Within HSE06-D3//r2SCAN+rVV10, Si2H6 adsorbed on bare monoclinic HfO2(-111) (coverage 0.76 per nm², intact) (remark: not checked against measurements; at best metastable, as a reacted form is lower in r2SCAN+rVV10) is found to have an adsorption energy (negative if bound) of -1.35 eV.
Within B2GP-PLYP-D3(BJ)//ωB97X-D3(BJ), the gas-phase ion-pair formation e⁻ + BMe2(CH2tBu) → BMe(CH2tBu)⁺ + CH3⁻ + e⁻ (remark: not checked against measurements) is found to have a thermochemical threshold energy at 0 K of 9.97 eV.
sulfur incorporated on the nickel sublattice at the Σ5 (210) symmetric tilt grain boundary about [001] in CsCl-type NiAl (5.45 solute atoms per nm²) was studied in DFT-r2SCAN (remark: the solute changed the boundary's structure), where its shortest S-Ni distance equals 2.20 Å, its shortest S-Al distance equals 2.26 Å, its Bader charge of the S solute equals -1.41 e and its expansion normal to the boundary, relative to the clean one equals 0.39 Å.
the reaction CH3CHO* → CH3CO* + H* on Ir(111) was studied in r2SCAN+rVV10//rev-vdW-DF2 (remark: not checked against measurements), where its reaction energy (each species adsorbed separately) equals -0.93 eV.
Within DFT-r2SCAN, silicon interstitial in amorphous Ta$_{50}$Si$_{20}$N$_{30}$ (relaxed from the largest voids, mean over sites) (remark: a learned potential made the glass) is found to have a Bader charge of Si (at the easiest hop's saddle) of -0.47 e, a Bader volume of Si (at the easiest hop's saddle) of 16.6 Å³, a magnetic moment of Si (at the easiest hop's saddle) of 0.0 μB and a distance from Si to its nearest atom (at the easiest hop's saddle) of 2.19 Å.
Within r2SCAN+rVV10, TiF$_4$/W(110), clean surface (coverage 0.88 per nm², intact) is found to have a deformation energy of the surface of 0.38 eV, a deformation energy of the adsorbate of 3.58 eV, an interaction energy of the deformed adsorbate and surface of -6.27 eV, a nonlocal dispersion term of the adsorption energy of -0.43 eV, a zero-point energy change on adsorption of 0.02 eV and a highest harmonic wavenumber of the adsorbate of 721 cm-1.
Within HSE06-D3//r2SCAN+rVV10, NH$_3$ adsorbate on a clean GaP(110) substrate (coverage 0.80 per nm², intact) (remark: the same calculation in r2SCAN+rVV10 missed its lab check) is found to have an adsorption energy (negative if bound) of -1.48 eV.
polar orthorhombic (Pca21) ZrO$_2$ with Ge on 9.38% of the cation sites (stress-free, one quasi-random Zr29Ge3O64 cell, uniform polarization reversal with oxygen crossing the cation planes, through Pbcm) was studied in r2SCAN+rVV10 (remark: this method missed its lab check; the polar phase is strongly distorted; real films switch at far lower fields), where its intrinsic coercive field from the path's steepest slope (forward) equals 17.1 MV/cm and its intrinsic coercive field from the path's steepest slope (backward) equals 18.0 MV/cm.